Computed values

Q: What does DFT (PBEsol) give for Al6P5N (P31m)?
A: The hole conductivity effective mass (directional harmonic mean) is 0.427 m0, the isotropic shear modulus μ (Hill approximation) is 49.33 GPa, the isotropic Young's modulus in the Voigt–Reuss–Hill (VRH) scheme is 126.8 GPa, the highest Γ-point phonon frequency of the simulation cell is 603.0 cm-1, the mixing enthalpy with respect to P63mc AlN and P63mc AlP is 72.94 meV/atom and the Poisson's ratio from the Hill-averaged bulk and shear moduli is 0.286.

Q: What does TASK give for Sc2AlN3 (I4/mmm, #139) (ε_[001] = +3%, uniaxial)?
A: The hole conductivity effective mass (directional harmonic mean) is 0.357 m0.